DFT (r2SCAN) run on MgB₂GeN₄ (I-42m) finished: arithmetic mean of the Voigt and Reuss shear moduli = 152.9 GPa, isotropic Young's modulus in the Voigt–Reuss–Hill (VRH) scheme = 381.6 GPa, C11 = 371.0 GPa, C12 = 185.8 GPa, C13 = 172.6 GPa
vdW-DF3-opt1 run on TiPdNiGa (F-43m) finished: calculated E_gap = 0.00 eV